Computed values

PdIrRu (P3m1), neutral vacancy on the Ir sublattice (V_Ir) (site 1 of 2), pure-element reservoirs, 54-atom supercell / PET-OMat-S (machine-learned potential) / E_form: 2.10 eV
In5Ga3Sb8 (P1), Si substituting for Ga (site 3 of 3), 1 in 6 / LDA / theoretical E_LUMO − E_HOMO: 0.000 eV
Ba2AlTe4 (P21/m) / rMS-RPBEl (remark: doubtful) / electronic density of states near the Fermi level (within about 0.4 eV): 0.035 states/eV per atom
IrLaGe2Si (100) surface (I4mm), 4.4 Å thick film / r2SCAN+SOC / electronic density of states near the Fermi level (within about 0.2 eV): 0.636 states/eV per atom
Co4Fe3, thin film exposing the (001) face, roughly 10 Å in thickness, a {100} face of the cubic parent, outermost cobalt substituted with manganese / r2SCAN / electronic density of states near the Fermi level (within about 0.2 eV): 0.322 states/eV per atom / spin polarisation in the vicinity of the Fermi level: -12.89 % / largest single-site spin moment (m_max): 3.929 μB
BaO6Br2 (C2/c), (110) surface, 12.3 Å film / HSE06 / ionization potential: 7.71 eV
NiCuO2 (C2/m) / r2SCAN / electronic density of states near the Fermi level (within about 0.4 eV): 0.423 states/eV per atom / spin polarisation in the vicinity of the Fermi level: 93.96 % / largest single-site spin moment (m_max): 1.078 μB
Mg2Si3O8 (C2/m) / SevenNet-l3i5 (machine-learned potential) / lowest zone-center optical phonon frequency (negative if imaginary): 244.5 1/cm
In3NiPd (10-10) surface (P-3m1), 7.7 Å thick film / HSE06 / work function: 4.31 eV
Sn2InNi3 (P6/mmm), Ga dopant on an In site (Ga_In), 1 out of 6 / PBEsol / substitution energy E_sub: -0.06 eV
PbSnSr2H12 (R-3) / LDA / Debye temperature (elastic): 307.0 K
IrRhSn (Pnma) / PET-MAD-S 1.6 (machine-learned potential) / mean atomic volume: 15.9 Å³ per atom